Simulation summary

rhombohedral Ti2RhN [No. 166] by HSE → average DOS within approximately ±0.4 eV of the Fermi level 0.521 states/eV per atom
ScNi4Cu [F-43m], neutral Sc vacancy, 24-atom cell by r²SCAN → average DOS within approximately ±0.4 eV of the Fermi level 0.973 states/eV per atom
triclinic Zr2TaMoC4 [No. 1] by r²SCAN → average DOS within approximately ±0.4 eV of the Fermi level 0.354 states/eV per atom
tetragonal BaLaTi2O5 [No. 123], neutral Ti-on-La antisite defect, supercell of 36 atoms by r²SCAN → average DOS within approximately ±0.4 eV of the Fermi level 0.392 states/eV per atom
triclinic In8GaSi [No. 1] by GGA-PBEsol → average DOS within approximately ±0.4 eV of the Fermi level 0.439 states/eV per atom
tetragonal CaHfPd6 [No. 123], Na at the Ca position, substitution level 1/4 by SG4 → average DOS within approximately ±0.4 eV of the Fermi level 0.694 states/eV per atom
HfCoAs [Pnma], neutral H interstitial, 24-atom cell by r²SCAN → average DOS within approximately ±0.4 eV of the Fermi level 0.452 states/eV per atom
triclinic CrRh2Se4 [No. 2] by GGA-PBEsol → average DOS within approximately ±0.4 eV of the Fermi level 0.554 states/eV per atom, max. atomic spin moment ms 2.506 μB